r2SCAN meta-GGA gives Hf2BSe (P63/mmc) a volume per atom of 16.9 Å^3/atom.